| Crystal | Theory | Remark | Result |
|---|---|---|---|
| Rh(C) alloy at 550 K | r2SCAN | - | Gibbs free energy of grain boundary segregation -0.629 eV; ΔE$_{seg}$ (deepest site) -1.012 eV; volume change per dissolved impurity atom 8.198 Å³ |
| TaN on AlGaN2(000-1) | r²SCAN with HSE06 band edges | this method failed its lab check | Schottky barrier Φ$_{n}$ 1.85 eV; Schottky barrier Φ$_{p}$ 2.33 eV |
| GaN(0001)–YSi interface | r2SCAN | - | interface energy per unit area 0.80 J/m2 |
| orthorhombic FeB(110)/rhombohedral RbYS$_{2}$(10-14) interface | r²SCAN+rVV10 | - | shortest distance across the interface 2.28 angstrom; interfacial dipole 1.60 eV |
| orthorhombic YSi(010) contact to trigonal MgCl$_{2}$(0001) | r²SCAN+rVV10 with HSE06 band edges | this method failed a lab check: a barrier's change between two metals on one substrate | Schottky barrier Φ$_{n}$ -0.03 eV; Schottky barrier Φ$_{p}$ 7.03 eV |
| R-3m MgAl2Se4(0001) on P3121 GaAsO4(0001) | r²SCAN+rVV10 | - | work of separation 0.33 J/m2; shortest distance across the interface 2.56 angstrom; interfacial dipole -0.86 eV |
| cubic SnTe(110)/rhombohedral BaTiO$_{3}$(11-20) interface | r²SCAN+rVV10 | - | work of separation 0.50 J/m2; shortest distance across the interface 2.15 angstrom; interfacial dipole 0.83 eV |
| AlGaN$_{2}$(0001)–ScNi$_{2}$ interface | r²SCAN with HSE06 band edges | this method failed its lab check | Schottky barrier Φ$_{n}$ 0.59 eV; Schottky barrier Φ$_{p}$ 3.59 eV |